According to SevenNet-0 (machine-learned potential), a neutral Y vacancy in YV2Al4 in I4/mmm (28-atom cell, from the pure elements) has a formation energy of 2.25 eV. According to optPBE-vdW, silicon at the phosphorus position (Si_{P}) in ordered In0.5Ga0.5P0.5Sb0.5 in P3m1 (1 in 9) has a theoretical gap between filled and empty levels of 0.000 eV. According to DFT-r2SCAN, the (100) surface of LaAuN in P4/nmm (3.6 Å film) has a mean distance to the nearest neighbour of 2.204 Å, a distance between the film's outermost nuclei of 1.857 Å and a shortest distance between two atoms of 2.178 Å. According to DFT (LDA), Al2 Pd1 Ti3 in Cmmm (remark: doubtful: it includes the strain energy of another functional's geometry) has a formation energy of -0.50 eV per atom. At the DFT (LDA) level, Bi2 Ge3 O9 in P63/m shows a theoretical widest gap near the Fermi level of 3.201 eV and a theoretical gap between filled and empty levels of 3.201 eV. At the DFT-HSE06 level, Cl1 Cs1 H1 Rb1 (11-20) in R3m (9.1 Å film) shows a surface energy of 0.19 J/m². At the DFT-PBEsol level, In1 S1 Se1 Zr1 in R3m (remark: without LO-TO splitting) shows a highest zone-center phonon frequency of 303 cm⁻¹. According to DFT-PBEsol, Ni substituting for Mo in gamma-MoC in P-6m2 (1 in 18) has a density of states within about 0.4 eV of the Fermi level of 0.306 states/eV per atom. At the vdW-DF-cx level, a neutral nitrogen interstitial defect (N_{i}) in Cu7 Rh1 in Fm-3m (32-atom cell) shows a density of states within about 0.4 eV of the Fermi level of 0.392 states/eV per atom. At the DFT-PBEsol level, cadmium at the iridium position (Cd_{Ir}) (site 2 of 2) in Ir1 Ta1 in Pmma (1 in 12) shows a substitution energy of 2.20 eV. At the BEEF-vdW level, Co1 Ru2 Sc3 (010) in Cmmm (13.3 Å film) shows a density of states within about 0.2 eV of the Fermi level of 0.735 states/eV per atom. At the HSE12s level, Ca2 In6 Mg1 (10-10) in P-3m1 (11.1 Å film) shows a work function of 3.52 eV.